Formula & Space group & System & Theory & Remark & Result \\
\hline
Y2Zn6Sn & P-3m1 & - & DFT-PBEsol & - & bulk modulus B$_0$ 83 GPa \\
As$_3$B$_2$K$_6$P & P1, No. 1 & - & DFT-HSE06 & doubtful: it includes the strain energy of another functional's geometry & energy of mixing ΔE$_{mix}$ (reference states: K$_3$BP$_2$ and K$_3$BAs$_2$, both in space group C2/c) 0.123 meV atom⁻¹ \\
MgSeTe$_2$Zn$_2$ & Imm2, No. 44 & [100], [010] shear strain component = +4.5% & DFT-r2SCAN & - & elastic strain energy 2.356 meV atom⁻¹; shearing stress (τ) 0.600 GPa \\
LaPtTe & P$\bar{6}$m2, No. 187 & - & PET-OMat-S (machine-learned potential) & - & lowest q = 0 optical phonon frequency ν$_{opt}$ (minus sign if imaginary) -41.03 1/cm \\
Se$_2$Te$_2$WZr & P$\bar{6}$m2, No. 187 & - & r²SCAN+rVV10 & without LO-TO splitting & maximum zone-center phonon frequency (no LO-TO splitting) 289 1/cm \\
Al$_3$Zr & Pm$\bar{3}$m, No. 221 & P = 12 GPa & DFT-r2SCAN & without LO-TO splitting & maximum zone-center phonon frequency (no LO-TO splitting) 386 1/cm \\
Rh2PdZn3 & P4/mmm & - & DFT-HSE06 & - & lowest q = 0 optical phonon frequency ν$_{opt}$ (minus sign if imaginary) 102.5 1/cm \\
MoS$_3$Se$_5$W$_3$ & P3m1, No. 156 & -2% equibiaxial strain in (0001) & rVV10 & - & cell volume per atom 19.7 Å3/atom \\